compound; symmetry; case; theory; near-Fermi-level density of states (DOS, window half-width ≈ 0.4 eV) [states/eV per atom]
Y4AlCl5; P-1; neutral Cl vacancy (site 3 of 3), 30-atom cell; HISS; 0.268
LaCuO₃; R3̄c; Cd atom occupying a Cu lattice site (Cd_Cu), x_Cd = 25%; AM05; 0.285